DFT results

Crystal & Space group & System & Functional & Result \\
\hline
Ca5Se4Te & I4/m & (001) surface, 11.9 Å film & HSE06 hybrid DFT & EA 2.28 eV \\
Zn₂OS & I4̄2d, #122 & - & r2SCAN meta-GGA & lattice parameter a 4.959 angstrom; c lattice constant 9.901 angstrom \\
intermetallic Y₃ZrIr₈ & Cm, #8 & calcium-on-yttrium substitution (next to 12 Ir, 1 Y and 3 Zr), 1 in 9 & HSE06 hybrid DFT & DOS within ~0.4 eV of EF 0.499 states/eV per atom \\
NaCl-type barium polonide(110) surface & - & 7.5 Å film & DFT (PBEsol) & γ_surf 0.56 J/m^2 \\
intermetallic V₂MoMn & P4/mmm, #123 & rhenium-on-manganese substitution, 1 in 8 & r2SCAN meta-GGA & DOS within ~0.4 eV of EF 0.574 states/eV per atom \\
rubidium indium bromide (Rb₂InBr₅) & P4/mmm, #123 & - & r2SCAN meta-GGA & bulk modulus 12 GPa \\
intermetallic TaTiV₃Cu & R3m, #160 & - & HSE06 hybrid DFT & DOS within ~0.4 eV of EF 0.836 states/eV per atom; Ti₂V₃Cu–Ta₂V₃Cu mixing energy (R3̄m endmembers as reference) 5.223 meV per atom \\
tripotassium nitride & P6₃/mcm, #193 & phosphorus-on-nitrogen substitution, 1 in 6 & vdW-DF-C09 & DOS within ~0.4 eV of EF 0.779 states/eV per atom \\